Calculated properties

Q: What does EAM (force field) give for AgPd2Ti (Pmmn, No. 59)?
A: The B_0 is 144 GPa.

Task: estimate the r2SCAN result for BN (F-43m).
Answer: B_0 392 GPa
When it is measured, the bulk modulus is 400 GPa (zinc blende, 300 K, adiabatic, derived from elastic constants).

Task: estimate the PET-OMAD-S (machine-learned potential) result for HfTiN2 (P-6m2).
Answer: B_0 243 GPa

Q: What does PET-OMAD-S (machine-learned potential) give for Zn2PdPt (Cmcm, No. 63)?
A: The B_0 is 168 GPa.

Task: estimate the MACE-MPA-0 (machine-learned potential) result for NbTaY2O8 (P2, No. 3).
Answer: B_0 138 GPa

Task: estimate the PBE result for ZnAl2Se4 (zinc aluminum selenide) (I-4, No. 82).
Answer: B_0 38 GPa
In experiments on it, the bulk modulus is 43.7 GPa (defect chalcopyrite, second-order Birch-Murnaghan fit, high-pressure X-ray diffraction).

Task: estimate the PBE result for Pb5SeTe4 (C2/m, No. 12).
Answer: B_0 40 GPa

Q: What does PET-OMat-S (machine-learned potential) give for NiPtFe2 (P4/mmm, No. 123)?
A: The B_0 is 173 GPa.

Task: estimate the PET-MAD-S 1.6 (machine-learned potential) result for Sn2Si2GeC3 (Cm, No. 8).
Answer: B_0 101 GPa

Q: What does PBEsol give for Sn2GeSi3N8 (R3m, No. 160)?
A: The B_0 is 232 GPa.

Q: What does PET-OMat-S (machine-learned potential) give for MnFe2Co3P3 (Amm2)?
A: The B_0 is 199 GPa.

Q: What does PBEsol give for Pt2SSeTe2 (P3m1, No. 156)?
A: The B_0 is 73 GPa.

Task: estimate the PBE result for Na3LiH4 (Pm-3m).
Answer: B_0 26 GPa

Task: estimate the PET-MAD-S 1.6 (machine-learned potential) result for cubic GeTe (Fm-3m).
Answer: B_0 49 GPa
In experiments on GeTe (R3m), the bulk modulus is 49.9 GPa.

Q: What does MACE-MPA-0 (machine-learned potential) give for Si3C2Ge (Imm2)?
A: The B_0 is 154 GPa.

Task: estimate the PET-OMat-S (machine-learned potential) result for SiC3 (Imm2).
Answer: B_0 254 GPa

Task: estimate the GFN1-xTB (tight binding) result for B6N3As2P (P31m, No. 157).
Answer: B_0 218 GPa

Q: What does PET-OMat-S (machine-learned potential) give for W4CrMoN6 (P1)?
A: The B_0 is 347 GPa.

Q: What does PBEsol give for LiNaGeTeO6 (R3, No. 146)?
A: The B_0 is 51 GPa.

Task: estimate the PBE result for AlSc2N3 (I4/mmm, No. 139).
Answer: B_0 203 GPa

Q: What does LAK give for Al4AsP3 (P-43m, No. 215)?
A: The B_0 is 86 GPa.

Q: What does PBEsol+D3(BJ) give for Li3Cl2Br (I4/mmm, No. 139)?
A: The B_0 is 37 GPa.

Task: estimate the SevenNet-0+D3(BJ) (machine-learned potential) result for MoW2S3Se3 (Cm, No. 8).
Answer: B_0 59 GPa

Task: estimate the PBE result for AlIn4As5 (Cm, No. 8).
Answer: B_0 53 GPa